{"formula": "tetragonal CaMnF₄", "sg": "#140", "case": "+2.4% biaxial strain in the (001) plane", "xc": "GGA-PBE", "volume [Å^3/atom]": 13.9}
{"formula": "hexagonal TaCrN₂", "sg": "#174", "xc": "GGA-PBE", "net spin moment [μ_B/atom]": 0.30}